HSE06 run on chalcopyrite AgGaS₂ finished: computed Eg = 2.2 eV; vs experimental value: band gap 2.73 eV (chalcopyrite, 300 K)
r2SCAN+U run on monoclinic La₂LiMnO₆ in P2₁/c, No. 14 finished: cell volume per atom = 11 Å^3/atom
GGA-PBE run on orthorhombic BaI₈ in Cmme, No. 67 finished: heat of formation = -0.6 eV per atom
r²SCAN run on rhombohedral AsP₃Sn₂Zn₂ in R3m, No. 160 finished: D_calc = 4.78 g/cc, decomposition energy ΔEd (compound minus competing phases) = 50 meV per atom, E_coh per atom = 3.03 eV per atom
HSE06 run on trigonal AuC₂Cs₃N₂ in P3̄m1, No. 164 finished: computed Eg = 3.8 eV
a learned potential, harmonic, on a structure that the potential relaxed and DFT didn't run on orthorhombic BNaO₄Si in Pca2₁, No. 29 finished: lowest Γ-point optical phonon frequency from a machine-learned potential (negative if imaginary) = 68 cm-1, ω_max(Γ) (MLIP, no LO-TO splitting) = 1196 cm-1, MLIP-predicted frequency of the softest cell-doubling mode (negative for an unstable mode) = 53 cm-1, MLIP minimum phonon frequency ω_min (negative if imaginary, otherwise 0) = 0 cm-1, MLIP maximum phonon frequency = 1233 cm-1, ⟨ωph⟩ (ML potential) = 559 cm-1
r2SCAN+rVV10 run on triclinic BrF₅Nb₂O₂ in P1, No. 1 finished: computed difference between the minimum direct gap and the fundamental band gap of the freestanding monolayer = 0.06 eV, IP of the freestanding monolayer = 8.42 eV, ΔE_vac across an isolated layer = 0.09 eV, computed Eg(monolayer) − Eg(bulk) = 0.12 eV, isolated-layer net areal moment density m/A = 0 μB per nm²
r2SCAN+U run on triclinic CsFeO₆Si₂ in P1, No. 1 finished: largest site-resolved magnetic moment = 3.76 Bohr magnetons, magnetization = 0.00 T, energy of the lowest non-ferromagnetic order relative to the ferromagnetic state = -110.3 meV per magnetic atom
r2SCAN+rVV10 run on hexagonal Cl₆Cs₂NiSn in P6̄m2, No. 187 finished: largest site-resolved magnetic moment = 1.56 Bohr magnetons, magnetization = 0.00 T, energy of the lowest non-ferromagnetic order relative to the ferromagnetic state = -9 meV per magnetic atom
GGA-PBE run on orthorhombic F₅LuRbTl in C222₁, No. 20 finished: computed Eg^dir = 5.06 eV
r2SCANh run on tetragonal AsMnNa in P4/nmm, No. 129 finished: heat of formation = -0.7 eV per atom
r2SCAN+U run on monoclinic Cr₂CsF₆ in C2, No. 5 finished: D_calc = 3.54 g/cc